Computed values

We ran rev-vdW-DF2 on scission of C₂H₄* into CH₂CH* and H* on Si-terminated MnP-type RhSi(011) (cell axes ordered b < a < c) (remark: not checked against measurements) and found that its reaction energy (each species adsorbed separately) is 0.37 eV. When the reaction SiHOH* → SiOH* + H* on Si-terminated tetragonal MoSi2(112) is calculated with r2SCAN+rVV10//rev-vdW-DF2 (remark: not checked against measurements; the surface itself rearranges), the reaction energy (each species adsorbed separately) is -0.23 eV. We ran rev-vdW-DF2//r2SCAN+rVV10 on the etch step (*N)SiF3 + HF(g) + NH3(g) → *NH + NH3(g) + SiF4(g) (HF breaking the last Si-N back bond, with NH3 as the proton's relay; once the site has reacted with 2 HF; the site also has a dative bond to *NH2) on a-Si₃N₄ with 4.3 NH₂/nm² and 4.3 NH/nm² (at the Si that starts bonded to F at 1.61, F at 1.61, F at 1.63, N at 1.73 and N at 2.15 Å, whose 1.73 Å bond breaks, 1.16 nm² cell) (remark: not checked against measurements; its edge-sharing tetrahedra may be unusually reactive; one patch of a glass that a learned potential made; one site of one small amorphous model; the surface is metastable, as it has a lower form) and found that its reaction energy (from the separated reactants to the separated products) is -0.47 eV. When the reaction Al(MeCp)I* → AlI* + (MeCp)* on Al/Sc-terminated Al3Sc(111) is calculated with RPBE//rev-vdW-DF2 (remark: this method puts whole depositions too far uphill; an adsorbate has partly split), the reaction energy (each species adsorbed separately) is -0.43 eV.